Computed values

An O atom (bonded to 3 In; 3.82 Å from the defect) at an O vacancy holding one H (charge +1; as H on metal; the missing O was bonded to 2 In and 1 Zn; nearest metals In at 1.8 Å, Zn at 1.9 Å, In at 2.1 Å, In at 3.3 Å and Zn at 3.4 Å) in amorphous mixed oxide of indium, gallium and zinc in the atomic proportions 3:1:1 was studied in r2SCAN (remark: such values missed their lab check; a learned potential made the glass; includes a lasting rearrangement of the glass), where its quadrupole coupling C_Q of ¹⁷O equals -4.11 MHz and its field-gradient asymmetry η equals 0.76. the vapor-phase elimination of atomic H from CF₃CH₂CHF₂ to give CHF₂CHCF₃ (parent molecule: 1,1,1,3,3-pentafluoropropane) was studied in ωB97M-V//ωB97X-D3(BJ) (remark: not checked against measurements), where its bond dissociation energy at 0 K equals 4.44 eV. Within r2SCAN, a silver interstitial defect (Agᵢ) in wurtzite GaN (space group P6₃mc) (total magnetization (μB): 1 for q = +2, 0 for q = +1) (remark: one charge would lose its carrier to a band; such values missed their lab check) is found to have an effective phonon energy (charge +2, along the +2/+1 configuration coordinate) of 23 meV, a relaxation energy (charge +1, from the geometry of charge +2) of 0.41 eV, a Huang Rhys factor (charge +1, from the geometry of charge +2) of 13, an effective phonon energy (charge +1, along the +2/+1 configuration coordinate) of 24 meV and an emission width at 0 K (electron capture at charge +2) of 0.33 eV. Within ωB97M(2)//PBE0-D3(BJ), the gas-phase reaction ZnI2 + H2S → ZnI(SH) + HI (remark: not checked against measurements) is found to have a reaction enthalpy at 298 K of 59.2 kJ/mol.